First-principles data

crystal & symmetry & case & theory & mean density of states in a window of roughly ±0.4 eV centred on EF [states/eV per atom] \\
\hline
Y2Pt3AgGe4 (yttrium platinum silver germanide) & P-4m2 & Y_Pt⁰ defect (5-fold site), simulation box of 30 atoms & DFT-PBEsol & 0.406 \\